Calculated properties

compound & space group & system & functional & remark & result \\
\hline
V$_{10}$NbW & P2/m, No. 10 & - & HSE06 hybrid DFT & - & N(E) within ~0.4 eV of E$_F$ 1.140 states/eV per atom \\
MgMnTeO$_6$ & P312, No. 149 & under 6 GPa pressure & DFT-LDA & not the ground state & electron effective mass m* 0.91 m₀ \\
α-tetrathiafulvalene (C6H4S4) & P21/c & +1% biaxial strain in the (001) plane & HSE06+D3(BJ) & - & computed E$_g$ (direct) 2.248 eV; hole eff. mass (directional harmonic avg.) 2.092 m₀ \\
Ga$_6$TeSe$_2$S$_3$ & P3m1, No. 156 & - & DFT-LDA & - & formation energy per atom -0.55 eV per atom \\
ScHTeSe & Cmc2$_1$, No. 36 & - & HSE06+D3 & - & electron effective mass m* 0.60 m₀ \\
TaNb2Cr2N5 & Imm2 & at 5 GPa & HISS & - & magnetization M 0.48 μB per atom \\
YPt4Ag & F-43m & on the lattice of CaPt4Ag & HISS & - & N(E) within ~0.2 eV of E$_F$ 0.456 states/eV per atom \\
KPtO$_6$I & P312, No. 149 & - & MACE-MPA-0 (machine-learned potential) & - & stiffness matrix element C44 13.56 GPa; VRH Poisson's ratio 0.285; longitudinal sound velocity v$_l$ (polycrystalline) 3.899 km s⁻¹; polycrystalline shear wave velocity 2.139 km s⁻¹; θ$_D$ from elastic constants 280.5 K \\